DFT results

r2SCAN predicts that MgPo6Te2 (space group P4/nmm) has a volume of 37 Å³ per atom.
r2SCAN gives V12Sr19O49 (space group P3, trigonal) (element: O) a mean screening shift of O 1s of 1.55 eV.